{"formula": "the gas-phase protolysis Sc(Me-amd)Cp2 + HCOOH → Sc(Me-amd)(HCOO)Cp + CpH", "case": "Me-amd: N,N'-dimethylacetamidinate", "xc": "transition-state theory with Eckart tunneling on ωB97M-V//ωB97X-D3(BJ)", "remark": "this method missed its lab check on rates", "log10 of the reaction probability per collision (100 °C, high-pressure limit)": -9.0, "log10 of the reaction probability per collision (200 °C, high-pressure limit)": -8.4, "log10 of the reaction probability per collision (300 °C, high-pressure limit)": -7.9, "log10 of the reaction probability per collision (400 °C, high-pressure limit)": -7.6}
{"formula": "3C-silicon carbide", "sg": "F4̄3m", "case": "substitutional Be impurity at the Si site (Be(Si)), 3C polytype, charge -1, spin 1/2, about C3v symmetry, nucleus: Si with 4 C at 1.88 to 1.89 Å, 4.64 Å from the atom with the most spin, mean of 3 alike", "xc": "HSE06", "remark": "the isotropic part lacks core polarization", "isotropic ²⁹Si hyperfine coupling a [MHz]": -2.17, "axial ²⁹Si hyperfine coupling b (A∥ = a + 2b) [MHz]": -1.05}
{"formula": "pristine monoclinic ZrO₂(1̄11)", "case": "surface Zr atom (bonded to 6 O, and to N of the adsorbate; 0.9 Å below the adsorbate-free surface's top heavy atom; one of 2 alike) beside intact adsorbed SiH(NMe2)3, coverage 0.75 per nm²", "xc": "PBEsol ΔSCF on r2SCAN+rVV10 geometries", "remark": "its lab check passed, but had no case like this; its calibration, in a metal, may not carry over; less sure, as electrons probably drifted into a level that the hole pulls down; less sure for a transition metal in a compound", "core-level Zr 3d5/2 binding energy (from the vacuum level of the adsorbate-free surface, calibrated to one measured line) [eV]": 186.15}
{"formula": "Mo((CH3)3CN)2Cl2 adsorbed on Mo(110) precovered with 14.3 Zn per nm²", "case": "1.75 nm² cell", "xc": "r2SCAN+rVV10//rev-vdW-DF2", "remark": "the same calculation in rev-vdW-DF2 missed its lab check on clean surfaces; an adsorbed state may be short-lived", "adsorption energy (negative if bound) [eV]": -1.98}
{"formula": "cubic scandium trialuminide (Al₃Sc)", "sg": "Pm3̄m", "case": "L12 structure, under a constant hydrostatic tension of 2 GPa, in tension along [100], other stresses relaxed, stress and strain counted from the hydrostatic state", "xc": "r2SCAN", "remark": "past the first instability in r2SCAN", "distance between the Al-Al neighbours that the load stretches most (at 27.5% tensile strain) [Å]": 3.296, "distance between the Al-Al neighbours that the load stretches most (at 30% tensile strain) [Å]": 3.335, "distance between the Al-Al neighbours that the load stretches most (at 32.5% tensile strain) [Å]": 3.374, "distance between the Al-Al neighbours that the load stretches most (at 35% tensile strain) [Å]": 3.413}
{"formula": "Si₃H₈* → SiH₃SiHSiH₃* + H* on NiSi₂(111), Si-terminated, 5.2 CH₂CHCH₂ nm⁻² precoverage", "case": "1.15 nm² cell", "xc": "harmonic transition-state theory on rev-vdW-DF2", "remark": "this method missed its lab check on clean surfaces' barriers; the surface itself rearranges; the layer has a lower arrangement that the search missed; the layer rearranges into a lower form than its reference; the search may have missed a lower arrangement of the layer; the barrier may be too low, as DFT didn't follow the whole path", "log10 of the forward rate constant in s⁻¹ (200 °C)": -3.4, "log10 of the forward rate constant in s⁻¹ (300 °C)": -0.8, "log10 of the forward rate constant in s⁻¹ (400 °C)": 0.9, "log10 of the backward rate constant in s⁻¹ (300 °C, per site at unit coverages)": 5.0}
{"formula": "interstitial molecular N₂ in amorphous gallium zinc oxide (Ga:Zn = 1:2)", "case": "at a site beside a void where it rests at charge 0 as an N2 molecule, with N bonded to Zn at 2.33 Å, and N bonded to no metal, Fermi level at the conduction band minimum, against N2 gas", "xc": "r2SCAN", "remark": "a learned potential made the glass; not checked against measurements; without dispersion; one site in one model", "formation energy (charge 0) [eV]": 0.19}
{"formula": "WCl₆/HCOOH process for W, WCl₆(g) + 3 HCOOH(g) → W(s) + 3 CO₂(g) + 6 HCl(g)", "xc": "ωB97M(2) with measured sublimation enthalpies", "remark": "the same calculation in ωB97M-V missed its lab check", "reaction enthalpy at 298 K [eV]": -0.19}
{"formula": "Hf on Ta's site in amorphous Ru37Ta37N26", "case": "mean over sites", "xc": "PBEsol on r2SCAN geometries", "remark": "not checked against measurements; a learned potential made the glass; only 2 sites gave a value; sites were chosen for an easy hop of the host's atom", "binding energy to a neighbouring Ta vacancy (positive if they attract) [eV]": -0.07, "barrier to hop into a neighbouring Ta vacancy [eV]": 1.28, "activation energy of the vacancy hop relative to Ta's own (barrier difference less binding) [eV]": -0.21}
{"formula": "Rh", "sg": "Fm-3m", "case": "randomly placed Zr atoms on Rh sites, 12.0 per 100 lattice sites", "xc": "r2SCAN on PBEsol geometries", "density of states at the Fermi level [states/(eV atom)]": 1.0}
{"formula": "polar orthorhombic hafnium oxide", "sg": "Pca2₁", "case": "H-Sr pair (Hᵢ–Sr(Hf)), charge 0, spin 1/2, about C1 symmetry, nucleus: Hf with 7 O at 2.02 to 2.24 Å, 3.1 Å from the atom with the most spin", "xc": "r2SCAN on HSE06 geometries", "remark": "this charge is never the stable one; the electron may be partly the host's own; the isotropic part lacks core polarization", "isotropic ¹⁷⁷Hf hyperfine coupling a [MHz]": -6.83, "axial ¹⁷⁷Hf hyperfine coupling b (A∥ = a + 2b) [MHz]": -0.29}
{"formula": "HZO (HfZrO₄)", "sg": "Pc", "case": "vacancy on the Hf sublattice (V(Hf)), net spin 1 μB at charge -1 and 0 μB at charge -2", "xc": "DD-r2SCAN", "mass-weighted displacement ΔQ between the charge states (-1/-2) [amu^½ Å]": 2.77, "largest displacement of an atom between the charge states (-1/-2) [Å]": 0.26}
{"formula": "Mn interstitial inside the layer of free-standing monolayer 2H-MoSe₂", "xc": "rev-vdW-DF2", "most stable charge with Fermi level in mid gap [e]": 0.00}
{"formula": "amorphous InGaZnO_x (In/Ga/Zn molar ratio 1/1/2)", "case": "O atom (neighbours Zn at 1.90 Å (which has 4 O), Zn at 2.04 Å (4 O), In at 2.14 Å (5 O), In at 2.39 Å (6 O)), defect-free, quenched sample 8, 1 eV broadening, energy scale calibrated to ZnO's measured peak", "xc": "r2SCAN with a full core hole", "remark": "not checked against measurements; a learned potential made the glass", "peak cross-section of the O K-edge absorption (1st of 4 peaks) [Mb]": 1.00, "peak cross-section of the O K-edge absorption (2nd of 4 peaks) [Mb]": 0.67, "peak cross-section of the O K-edge absorption (3rd of 4 peaks) [Mb]": 0.64, "peak cross-section of the O K-edge absorption (4th of 4 peaks) [Mb]": 0.47}
{"formula": "Sn replacing In, plus added F, near the interface of an amorphous HfO₂ layer on amorphous In₂O₃", "case": "0.3 Å into the amorphous In2O3 from interface 1", "xc": "r2SCAN", "remark": "one site in one model; its depth differs with its charge; not checked against measurements", "passivation reaction energy (negative if exothermic) exchanging atoms with F2 molecules (Fermi level at mid-gap of amorphous In2O3) [eV]": -1.99, "passivation reaction energy (negative if exothermic) from HF, releasing 1/2 H2 (Fermi level at mid-gap of amorphous In2O3) [eV]": 0.83}
{"formula": "hexagonal lanthanum oxide", "sg": "P3̄m1", "case": "vacancy-Sr pair (V(O)–Sr(La)), charge +1, on the O site with 4 La at 2.37 to 2.45 Å, atom: O with 6 La at 2.51 to 2.83 Å, 5.0 Å from the defect", "xc": "r2SCAN", "Bader charge of O (ground state) [e]": -1.42, "change in the Bader charge of O (from the perfect crystal) [e]": 0.02}